Formula; Space group; Case; Theory; Result
(010) SnIrS surface; P2_1/c, no. 14; top layer Sn, then S; r2SCAN; tensile surface stress averaged over directions 0.3 N/m
(110) AsSe2 surface; C2/m, no. 12; top layer As, then AsSe, from the bulk band edges; r²SCAN+rVV10; electron affinity 4.23 eV